First-principles data

We ran PW91 on CdCoO3 in Pm-3m (remark: doubtful: it includes the strain energy of another functional's geometry) and found that its total energy with respect to the P4/mmm structure is 9.09 meV atom⁻¹. We ran GGA-PBEsol on CuPt-ordered Ga0.5Al0.5As in R3m (+3.6% uniaxial strain along [0001]) and found that its average transverse strain is -0.675 %.